Computed values

Compound, System, Functional, Remark, Bader charge of Zr (ground state) [e], Change in the Bader charge of Zr (from the perfect crystal) [e]
baddeleyite (zirconium oxide), "La–vacancy complex (La_Zr–Va_O), charge -1, on the O site with 3 Zr at 2.05 to 2.16 Å, atom: Zr with 6 O at 2.05 to 2.31 Å, 2.2 Å from the defect", DFT (r2SCAN), the vacancy's electrons may be shared out unevenly, 2.20, -0.46